- niobium nitride Nb4N5 (space group #87): MACE-MPA-0 (machine-learned potential) formation energy -1.0 eV/atom
- rubidium bismuth niobium selenide RbBi2NbSe6 (space group #12): DFT-PBEsol formation energy -0.5 eV/atom
- Ag-Cu-Sn compound AgCuSn (space group #139): DFT-PBEsol formation energy 0.0 eV/atom
- barium copper silicide BaCu2Si (space group #160): DFT (r2SCAN) formation energy -0.3 eV/atom
- ZrNbSe2Te2 (space group #164): rev-vdW-DF2 formation energy -0.8 eV/atom
- Sr2AuAsO6 (space group C2/m): DFT-PBEsol formation energy -1.8 eV/atom
- RuCo8 (space group I4/mmm): DFT-PBEsol formation energy 0.1 eV/atom
- Ti-Tl compound Ti2Tl3 (space group #43): PET-OMat-S (machine-learned potential) formation energy 0.2 eV/atom
- Ru3CoCu6Al2 (space group Cm): r2SCAN+rVV10 (remark: doubtful: it includes the strain energy of another functional's geometry) formation energy 0.0 eV/atom
- molybdenum gallium carbide Mo3GaC2 (space group #194): DFT (r2SCAN) formation energy -0.1 eV/atom
- Ir3Co4 (space group Imm2): hybrid DFT (HSE06) (remark: not the ground state; doubtful: it includes the strain energy of another functional's geometry) formation energy 0.0 eV/atom
- InGeP (space group #156): r2SCAN+D3(BJ) (remark: doubtful: it includes the strain energy of another functional's geometry) formation energy 0.0 eV/atom
- CoB (cobalt monoboride) (space group #141): DFT-PBEsol formation energy -0.4 eV/atom
- Sc-Co-In compound Sc3CoIn2 (space group #123): DFT-PBEsol formation energy -0.5 eV/atom
- Fe-Co-Rh compound Fe4CoRh (space group #216): MS-B86bl formation energy 0.1 eV/atom
- barium copper silver silicide Ba4CuAgSi6 (space group #42): DFT (r2SCAN) formation energy -0.5 eV/atom
- titanium gallium oxide Ti7Ga2O6 (space group #12): hybrid DFT (HSE06) (remark: doubtful: it includes the strain energy of another functional's geometry) formation energy -2.2 eV/atom
- Fe-Co-Ga compound FeCoGa (space group #194): MACE-MPA-0 (machine-learned potential) formation energy -0.1 eV/atom
- Mg2Cd5STe6 (space group #8): DFT (r2SCAN) formation energy -0.7 eV/atom
- W-Co-Rh-Al compound W4CoRhAl6 (space group #164): DFT-PBEsol formation energy -0.3 eV/atom
- GeMoSe3Te (space group #6): r2SCAN+rVV10 formation energy -0.2 eV/atom
- Cs2CrClBr5 (space group #107): LAK (remark: doubtful: it includes the strain energy of another functional's geometry) formation energy -1.6 eV/atom
- ZnS (zinc sulfide) (space group #156): hybrid DFT (HSE06) formation energy -1.0 eV/atom; vs observed: ZnS (zincblende, F-43m): formation enthalpy -206 kJ/mol (298.15 K)
- Si3As4 (space group #215): SCAN formation energy 0.0 eV/atom
- Zr2Si3C5 (space group I-4m2): rMS-RPBEl (remark: doubtful: it includes the strain energy of another functional's geometry) formation energy -0.1 eV/atom
- Ni-Pt compound NiPt2 (space group #65): DFT (LDA) (remark: doubtful: it includes the strain energy of another functional's geometry) formation energy 0.0 eV/atom
- TiP2O6F2 (space group #147): r2SCAN+D3(BJ) formation energy -2.8 eV/atom
- lutetium cobalt nickel silicide Lu2Co3NiSi4 (space group #72), Ibam order with 50% unlike pairs: DFT-PBEsol formation energy -0.9 eV/atom
- Co13Ir3 (space group P4/mmm): SevenNet-l3i5 (machine-learned potential) formation energy 0.1 eV/atom
- BaPbHgO2Br2 (space group #8): DFT (r2SCAN) formation energy -1.7 eV/atom
- barium palladium oxide Ba6Pd5O15 (space group #155): vdW-DF2 formation energy -1.9 eV/atom
- zinc iridium hydride ZnIrH6 (space group #148): SevenNet-l3i5 (machine-learned potential) (remark: doubtful: it relaxed to a cell whose proportions differ from the given one's by over 8%) formation energy 0.1 eV/atom